DFT results

- phenacite-type Ge₃N₄, C-for-N substitution (C_N) (site 1 of 2), site fraction 1/24: DFT-LDA M_tot per cell 1 Bohr magnetons, maximum site-projected spin moment 0.355 Bohr magnetons